Within evGW0 from r2SCAN, Mg2ZnO3 (space group C2/m) is found to have a least direct gap by evGW0 of 6.75 eV.
Within r2SCAN+rVV10, Ba40ZrBi15O16 (space group I4/mmm) is found to have a bulk modulus of 39 GPa.
CsAgI2 (space group Cmcm) was studied in DFT-HSE06, where its calculated least direct gap equals 3.64 eV and its calculated band gap with spin-orbit coupling equals 3.17 eV.
Within DFT-r2SCAN, Ca2ScAlO5 (space group Pnma) is found to have a density of 3.38 g/cm³, an energy above competing phases of 24 meV/atom and a cohesive energy of 6.31 eV/atom.
Interstitial He in NaPd3Si2 (space group Imm2) was studied in DFT-r2SCAN (remark: in a cell of 12 atoms), where its binding energy of one added He atom equals -0.84 eV and its volume that one added He atom takes up equals 2.9 Å³.
Within DFT-r2SCAN, Sr3Pt2O7 (space group Cmc21) is found to have a shear modulus of 57 GPa and a Young's modulus of 150 GPa.
Re3Ir (space group P63/mmc) was studied in DFT-r2SCAN, where its shear modulus equals 216 GPa and its Young's modulus equals 545 GPa.
Within DFT-r2SCAN, K2Si2O5 (space group Cmme) is found to have a density of 2.31 g/cm³, an energy above competing phases of 29 meV/atom and a cohesive energy of 5.51 eV/atom. Experiment gives K2Si2O5 (phase not stated) a density of 2.456 g/cm³ (298 K).